Simulation summary

Task: estimate the HSE06 hybrid DFT result for the (100) surface of Cd5S2Se3 [C2] (14.2 Å film).
Answer: ⟨d_NN⟩ 2.505 Å, extent of the slab's atomic coordinates along the surface normal 13.90 Å and closest atom–atom distance 2.335 Å

Task: estimate the r2SCAN meta-GGA result for a Hf₄RuZn₃(110) slab [P4/mmm] (6.9 Å thick layer).
Answer: ⟨d_NN⟩ 2.773 Å, extent of the slab's atomic coordinates along the surface normal 4.810 Å and closest atom–atom distance 2.651 Å

Task: estimate the r2SCAN meta-GGA result for a Mg₃Hf₂(11-20) slab [R-3m] (11.1 Å thick layer).
Answer: ⟨d_NN⟩ 3.061 Å, extent of the slab's atomic coordinates along the surface normal 9.555 Å and closest atom–atom distance 2.918 Å

Q: What does DFT (PBEsol) give for the (100) surface of UCoAs2 [P4/nmm] (3.9 Å film)?
A: The ⟨d_NN⟩ is 2.505 Å, the extent of the slab's atomic coordinates along the surface normal is 3.160 Å and the closest atom–atom distance is 2.285 Å.

Task: estimate the HSE06 hybrid DFT result for a scheelite-type scandium orthovanadate(001) slab (13.2 Å thick layer).
Answer: ⟨d_NN⟩ 1.777 Å, extent of the slab's atomic coordinates along the surface normal 12.44 Å and closest atom–atom distance 1.675 Å

Q: What does DFT (PBEsol) give for a thin film exposing the (11-20) face of Ce₂In (thickness ≈ 8 Å, Y substituted for the outermost Ce)?
A: The ⟨d_NN⟩ is 3.018 Å, the height difference Δz between the highest and lowest atoms is 5.606 Å and the minimum distance d_min from a substitution site to any atom in the rest of the slab is 3.078 Å.

Q: What does r2SCAN meta-GGA give for a Mn₂Zr₂CGe₂(100) slab [I4/mmm] (3.8 Å thick layer)?
A: The ⟨d_NN⟩ is 2.297 Å, the extent of the slab's atomic coordinates along the surface normal is 2.850 Å and the closest atom–atom distance is 2.000 Å.

Q: What does r2SCAN meta-GGA give for a NbCoNiAl(110) slab [F-43m] (6.3 Å thick layer)?
A: The ⟨d_NN⟩ is 2.497 Å, the extent of the slab's atomic coordinates along the surface normal is 4.225 Å and the closest atom–atom distance is 2.452 Å.